Relaxed structures from a DFT study of N on O's site near the interface of amorphous HfO2 on amorphous InGaZn4O7

They can include metastable forms and reference structures, such as a clean host or a free molecule. Learned potentials proposed many of the starting structures, and made any amorphous part.

A periodic cell (Ga22Hf80In22NO313Zn88, charge +1), relaxed in HSE06:
526
Lattice="11 11 0 -11 11 0 0 0 26.5684" pbc="T T T"
O -6.603 8.589 0.074
O 4.362 8.581 0.146
O -0.043 7.089 0.531
O -0.047 18.075 0.547
O 2.937 6.451 0.627
O 2.945 17.446 0.625
In 1.471 2.495 0.798
O -4.212 8.937 0.869
O 6.736 8.918 0.924
O -1.278 9.462 0.879
In 1.495 13.452 0.897
O -1.307 20.456 0.879
Zn -3.703 7.058 1.03
Zn 0.135 21.754 0.992
Zn 0.168 10.758 1.077
Zn -3.651 18.061 1.104
O -4.854 5.506 1.308
Zn -8.17 8.35 1.332
O -4.844 16.521 1.308
O 1.277 4.447 1.43
Zn 2.816 8.333 1.407
O -9.154 9.944 1.438
Zn 5.838 12.733 1.448
Zn -5.07 12.75 1.367
In -3.008 10.484 1.529
O -5.846 10.949 1.46
O 1.318 15.431 1.476
O 1.815 9.902 1.641
In 7.955 10.443 1.572
O 5.1 10.92 1.569
Zn 4.414 6.031 1.943
Zn 4.38 16.96 1.93
O -0.138 1.54 1.955
Zn -7.685 11.035 2.105
O -0.115 12.541 2.052
Zn -0.773 7.923 2.164
Zn -0.831 18.871 2.18
Zn 3.282 10.991 2.307
O -3.171 12.384 2.28
O 7.775 12.355 2.301
Zn -5.495 9.16 2.413
O -8.376 12.833 2.411
Zn 5.51 9.085 2.504
O -2.15 4.014 2.564
O 2.602 12.812 2.561
O -5.564 14.163 2.559
O 5.338 14.207 2.581
Ga -1.711 2.263 2.694
Zn -4.129 4.308 2.679
O -2.544 7.146 2.708
O -2.101 15.061 2.709
Zn -4.077 15.335 2.676
O -6.779 7.799 2.767
Ga -1.688 13.3 2.779
O -2.568 18.189 2.783
O 4.163 7.792 2.903
Zn 1.506 5.152 3.161
Zn 1.456 16.109 3.243
O -3.986 9.915 3.524
O 3.474 5.373 3.567
O 0.128 6.488 3.614
O 7.014 9.884 3.591
O 3.44 16.421 3.623
Zn 0.99 1.789 3.654
In -7.25 14.169 3.661
O 0.1 17.433 3.688
Zn 0.966 12.789 3.823
In 3.72 14.179 3.788
In -1.89 5.567 3.932
O -0.802 9.12 3.934
O -0.725 20.09 3.912
O -7.017 10.542 3.971
In -1.964 16.643 4.138
Zn -2.888 8.493 4.165
O 3.921 10.554 4.176
O -1.022 1.786 4.423
O 1.735 3.47 4.36
Zn 8.21 8.606 4.412
Zn 5.758 11.142 4.442
Zn -5.221 11.199 4.389
Ga 3.655 18.116 4.448
O -1.044 12.806 4.516
O 1.719 14.494 4.49
O -3.851 4.883 4.587
Ga 3.608 6.986 4.605
O -3.942 15.877 4.59
O 2.181 19.315 4.603
Zn 10.162 10.858 4.693
Ga 0.328 7.894 4.834
O 2.138 8.282 4.802
Zn -0.865 10.856 4.828
Ga 0.401 18.872 4.797
O -5.996 13.063 5.008
O 5.054 13.064 5.049
Ga -8.27 10.016 5.143
O -9.723 11.282 5.076
Ga 2.688 9.973 5.337
O 1.24 11.248 5.284
Zn -4.65 14.36 5.469
Zn 6.409 14.363 5.498
O -6.001 7.427 5.629
O -0.958 4.784 5.656
O -2.876 7.333 5.738
O 5.001 7.405 5.748
O -2.732 18.141 5.675
Zn 1.105 4.576 5.85
O -0.991 15.87 5.89
Zn -1.416 2.906 6.016
Zn -4.552 6.168 5.974
Zn 0.985 15.564 5.989
O 8.922 10.367 6.093
Zn -1.44 13.97 6.104
Zn -4.501 17.149 6.056
O 2.475 5.933 6.17
O -2.087 10.601 6.276
O 6.019 10.823 6.441
O -4.99 10.895 6.394
O 2.212 16.978 6.417
Ga 1.181 1.319 6.631
N -0.324 7.79 6.6
O 0.028 18.885 6.587
Zn -5.709 9.021 6.713
Zn -6.368 12.326 6.742
O 7.802 13.371 6.661
Zn 4.691 12.314 6.777
O -3.262 13.481 6.784
O 5.36 15.567 6.843
O 0.46 2.97 6.909
Zn -2.055 8.828 6.941
Zn 5.369 8.956 6.886
O -7.676 9.604 6.856
Ga 7.724 11.48 6.908
Ga 1.23 12.199 6.892
O -5.584 15.505 6.866
Ga -3.377 11.61 7.046
O 0.385 13.799 7.028
O 3.265 9.48 7.081
In -1.536 6.13 7.183
In -1.553 17.51 7.335
Zn 2.489 7.564 7.419
O -8.169 12.174 7.417
Zn -0.825 20.535 7.391
Zn 3.742 5.155 7.469
Zn 3.669 16.273 7.465
O 0.66 8.091 7.591
O 2.954 12.181 7.579
O 0.112 0.281 7.71
Zn 1.817 18.49 7.666
O -3.351 5.471 7.956
O -3.366 16.558 8.028
O 0.747 10.945 8.171
O -4.758 8.387 8.305
In -4.38 14.704 8.43
O 6.326 8.369 8.479
Ga -8.361 10.451 8.454
O -5.792 13.108 8.456
O 5.336 13.078 8.477
In 6.553 14.736 8.452
Zn 0.655 3.844 8.744
Ga 2.687 10.46 8.704
O 7.828 11.257 8.726
O -0.31 16.509 8.739
O -0.411 5.432 8.774
O 3.698 6.806 8.753
O -2.039 8.339 8.85
Zn 0.638 14.801 8.782
O -1.59 19.369 8.793
O 1.439 20.071 8.816
O 2.608 4.151 8.911
O -3.328 11.338 8.851
O 2.607 15.13 8.923
O 3.409 17.867 8.869
Zn -7.721 13.341 9.2
Zn 3.428 13.403 9.23
Ga 0.256 0.911 9.445
Zn -6.465 8.335 9.387
In -0.056 8.859 9.42
Zn 5.966 11.529 9.406
In -4.173 6.58 9.508
O -6.841 10.249 9.591
O 4.416 10.358 9.592
Zn -5.389 11.642 9.585
In -4.263 17.535 9.626
O -0.313 2.572 9.837
Zn 4.566 8.369 9.751
O -8.952 11.761 9.831
Ga 0.459 11.812 9.805
O 2.042 9.079 9.856
In 7.763 9.355 9.876
In -3.524 9.456 9.935
O -0.2 13.469 9.933
O 5.416 15.996 9.969
O -5.586 15.921 10.065
O 2.259 11.829 10.221
In -0.043 19.945 10.323
In 3.413 5.503 10.418
Ga -0.817 5.978 10.449
O 10.141 10.881 10.406
Zn 8.338 12.425 10.447
O -3.623 14.194 10.424
O 7.448 14.192 10.405
In 3.324 16.483 10.449
O -0.601 10.558 10.524
Zn -2.874 12.407 10.536
Ga -0.706 16.939 10.457
O -5.061 7.979 10.776
O -2.638 6.154 10.921
O 0.156 7.408 10.934
O -2.543 17.158 10.874
O 6.275 8.076 10.994
O -6.957 13.136 11.035
O 0.574 18.114 11.045
O 6.974 11.066 11.086
O -4.354 11.19 11.113
O 4.201 13.354 11.062
Zn -5.415 14.342 11.37
Zn 5.706 14.526 11.378
O 3.785 7.333 11.532
Zn 1.932 7.978 11.545
In -7.615 10.977 11.55
In 3.872 11.283 11.476
O -1.972 19.898 11.549
Zn -2.539 4.319 11.684
O -0.513 4.642 11.711
Zn -2.574 15.34 11.653
O -0.567 15.582 11.724
Zn -0.206 2.697 11.785
O -2.725 9.135 11.811
O -9.367 9.828 11.941
Zn -0.242 13.673 11.883
O 2.435 4.753 12.128
O 2.302 15.616 12.091
O 3.718 17.869 12.122
Zn -1.502 10.528 12.198
Zn 2.085 18.976 12.162
Zn 9.502 10.671 12.271
O -1.892 12.552 12.266
O 9.137 12.653 12.322
Zn -8.243 13.711 12.403
Ga -5.805 7.924 12.506
Zn 2.756 13.714 12.454
Zn -2.75 18.425 12.53
Zn -2.712 7.409 12.571
Ga 5.162 8.029 12.617
O -6.277 9.69 12.625
O 4.805 9.867 12.641
O 1.044 1.893 12.984
Zn -4.538 10.675 12.953
Zn 6.549 10.815 12.96
Zn 0.592 16.506 13.047
Zn 0.611 5.577 13.061
O 1.009 12.938 13.146
O -5.822 14.988 13.18
O 5.215 15.087 13.181
O 6.499 6.998 13.443
O 1.509 7.403 13.409
O 3.773 12.091 13.42
O -4.492 7.056 13.464
O -7.24 11.932 13.46
O -2.77 4.155 13.601
O -2.786 15.076 13.565
Zn 3.553 16.215 13.562
Zn -9.91 10.909 13.715
Zn 3.536 4.98 13.775
O -1.397 6.704 13.833
O -4.43 12.583 13.819
O 6.618 12.65 13.802
Ga -2.716 13.237 13.84
O 1.379 18.188 13.767
O -0.74 10.03 13.877
Ga 8.337 13.325 13.893
O -1.492 17.698 13.885
O -0.757 21.029 13.923
Zn -4.481 16.062 13.999
Zn -4.477 5.125 14.074
Zn 0.823 11.203 14.095
Zn -0.195 8.178 14.191
O 7.239 9.57 14.27
Zn -0.279 19.145 14.329
O 2.963 3.167 14.409
O -3.856 9.625 14.449
O 3.05 14.298 14.465
O 0.002 4.376 14.618
O 4.511 8.241 14.578
Zn -6.88 10.264 14.63
Zn 4.058 10.377 14.576
Hf -6.157 13.2 14.691
Hf 4.901 13.329 14.68
O -0.007 15.392 14.675
O -6.471 8.273 14.87
O -8.801 9.785 14.922
O 2.131 9.926 14.867
Hf 1.124 2.733 15.009
Hf 1.251 13.919 15.126
Hf 2.544 7.805 15.223
O -1.704 12.49 15.173
O 9.373 12.591 15.213
Hf -1.667 5.334 15.356
O 3.043 5.846 15.422
Hf -2.202 10.301 15.446
Hf 8.776 10.338 15.409
Hf -1.713 16.305 15.356
O 3.14 16.842 15.378
Hf 2.566 18.784 15.417
Hf 6.544 7.853 15.508
Hf -4.474 7.904 15.557
O -10.013 11.903 15.629
O -3.72 16.9 15.628
O -3.676 5.974 15.665
O 0.971 12.127 15.871
O 0.647 7.732 15.961
O -6.165 11.689 16.045
O 4.782 11.747 15.986
O -5.916 14.814 15.998
O 5.247 14.85 16.005
O -2.515 19.354 16.125
O -2.445 8.36 16.162
O -2.774 14.772 16.222
O 0.633 18.964 16.154
O -2.735 3.827 16.252
O 7.555 11.507 16.526
O -0.551 9.963 16.554
O -3.351 11.395 16.682
O -0.748 21.012 16.67
O 1.845 3.376 16.808
O 5.867 9.128 16.945
Hf -9.686 10.31 16.898
O 1.954 14.5 16.925
O -5.688 6.5 17.042
O 5.362 6.574 16.968
O 2.946 8.791 17.021
Hf 1.448 10.37 16.962
Hf 3.384 4.712 17.137
O -5.058 9.059 17.122
Hf 3.534 15.808 17.076
O -1.155 6.028 17.165
O -8.125 8.785 17.221
Hf -2.199 13.09 17.202
Hf 8.77 13.111 17.227
O -1.183 17.032 17.151
Hf -4.342 4.739 17.403
Hf -0.754 8.021 17.44
Hf -4.397 15.679 17.355
Hf -0.87 19.031 17.502
Hf 5.858 11.092 17.644
Hf -5.125 11.06 17.716
O -0.724 14.498 18.042
O -0.735 3.527 18.081
Hf 4.47 7.936 18.124
O -9.042 11.73 18.097
Hf -6.54 7.94 18.202
O 2.062 11.764 18.197
O -0.84 1.048 18.302
O -0.845 11.987 18.323
O -3.75 13.786 18.285
O 7.265 13.878 18.322
O 3.004 6.28 18.37
O 2.981 17.244 18.363
Hf 0.914 2.329 18.526
O 0.598 9.28 18.549
Hf 0.943 13.344 18.547
O 4.912 15.248 18.497
O -6.122 15.252 18.473
O -3.344 16.76 18.716
O 0.344 20.399 18.665
O -3.298 5.872 18.769
O -2.09 8.646 18.944
O 4.689 9.901 18.901
O -2.252 19.663 18.921
O -6.321 9.903 18.964
O 7.481 11.274 18.992
O -3.588 11.201 19.127
O 2.316 3.827 19.212
Hf -1.413 5.134 19.203
O -5.901 12.489 19.233
O 5.106 12.498 19.199
Hf -1.471 16.098 19.19
O 0.282 6.802 19.313
O 0.284 17.855 19.325
O 2.265 14.776 19.389
Hf -1.708 10.622 19.604
Hf 9.355 10.607 19.562
O -5.371 7.427 19.823
O 5.618 7.468 19.811
Hf 1.827 5.662 20.128
Hf -6.822 14.224 20.08
Hf 4.173 14.234 20.082
Hf 1.819 16.673 20.119
Hf -3.32 7.67 20.25
Hf 7.646 7.72 20.311
Hf -3.829 12.973 20.326
Hf 7.187 12.979 20.301
O -2.362 14.599 20.34
O -2.364 3.64 20.384
Hf 1.074 8.767 20.392
Hf 1.063 19.775 20.401
O 0.604 2.001 20.513
Hf 4.344 10.969 20.525
O 0.588 12.984 20.525
O -8.619 10.319 20.594
O 2.39 10.297 20.593
Hf -6.66 10.964 20.578
O 2.701 7.549 20.716
O -0.104 15.678 20.744
O 2.726 18.57 20.665
O -0.064 4.664 20.751
O 8.959 12.117 20.83
O -2.022 6.395 20.946
O -2.058 12.113 20.881
O -2.057 17.391 20.915
O -0.152 10.312 21.015
O -5.114 14.42 21.098
O 5.882 14.393 21.117
O -0.148 21.335 21.058
O 3.553 4.961 21.213
O -7.686 12.673 21.16
O 3.329 12.653 21.17
O 3.603 16.038 21.201
O -2.674 9.498 21.29
O 8.338 9.51 21.283
O 6.142 11.506 21.413
O -4.877 11.525 21.476
Hf -1.023 2.729 21.568
Hf -1.021 13.729 21.581
Hf -6.307 7.329 21.658
Hf 4.682 7.374 21.664
Hf -9.441 11.732 21.835
Hf 1.571 11.723 21.832
O -6.28 9.403 21.871
O 4.697 9.441 21.862
O -4.283 7.931 22.125
O -0.05 7.941 22.059
O -0.068 18.955 22.059
O 6.689 7.994 22.171
O 1.392 5.886 22.332
O 1.386 16.904 22.307
Hf -0.803 5.876 22.484
Hf -0.811 16.883 22.46
O 5.744 5.883 22.628
O -5.254 5.855 22.671
Hf -4.394 9.99 22.678
Hf 6.549 10.047 22.726
O -3.161 13.538 22.658
O 7.846 13.504 22.677
Hf -1.105 9.826 22.845
O -0.187 1.122 22.949
O 1.694 3.177 22.917
O -0.162 12.14 22.945
Hf -1.128 20.848 22.854
O -9.416 9.687 22.996
O 1.551 9.706 22.989
O 1.735 14.233 22.984
Hf 6.532 15.031 22.973
Hf -4.48 15.064 22.969
Hf 2.91 4.601 23.141
Hf 2.955 15.665 23.133
O -0.717 3.912 23.205
O -0.713 14.93 23.201
O -2.731 5.448 23.435
O 3.579 7.307 23.363
Hf 1.547 7.676 23.436
O -2.743 16.475 23.429
O 3.558 18.233 23.353
Hf 1.527 18.676 23.444
O -2.718 10.85 23.549
O 8.258 10.856 23.567
O -6.394 14.456 23.612
O 4.607 14.459 23.644
O -2.151 8.222 23.761
O -8.62 11.944 23.755
O 2.361 11.963 23.771
O -2.173 19.244 23.786
Hf -3.896 7.044 24.067
Hf -3.903 18.069 24.092
O -5.28 11.577 24.24
O 5.705 11.566 24.224
Hf 0.501 2.441 24.478
O -0.031 6.698 24.473
O -4.921 8.869 24.463
O 6.013 8.867 24.515
Hf 0.524 13.454 24.505
O -0.047 17.7 24.463
Hf -3.25 12.48 24.62
Hf 7.733 12.47 24.665
O 2.461 5.67 24.828
O -0.251 9.661 24.75
Hf -6.943 12.847 24.832
O -0.239 20.654 24.753
Zn -1.886 4.108 24.898
Hf 4.035 12.854 24.855
Zn -1.882 15.117 24.888
O 2.447 16.634 24.855
Hf -9.168 10.402 24.973
Hf 1.807 10.412 24.97
O 7.161 14.539 24.969
O -3.836 14.551 24.956
O -1.485 2.067 25.124
O -1.471 13.075 25.095
O 5.589 6.094 25.242
O -5.399 6.097 25.259
O 2.133 8.402 25.26
O 2.142 19.383 25.258
Hf -7.099 7.119 25.442
Hf 3.908 7.147 25.448
O 2.377 2.901 25.532
Hf -1.152 8.066 25.63
O 2.374 13.861 25.625
Hf -1.15 19.062 25.636
O -0.03 4.083 25.721
O -7.346 10.996 25.738
O -0.039 15.085 25.739
O 3.636 10.988 25.752
O -2.802 6.955 25.879
O -2.818 17.979 25.905
O 0.816 0.866 26.012
Hf -5.442 10.163 26.014
Hf 5.518 10.148 26.079
O 0.814 11.841 26.066
Zn 5.884 15.357 26.248
O 7.241 11.341 26.323
O -3.726 11.378 26.297
Zn -5.115 15.376 26.251
Hf 1.086 5.619 26.363
O -5.924 13.587 26.359
O 5.095 13.553 26.381
Hf 1.086 16.59 26.406
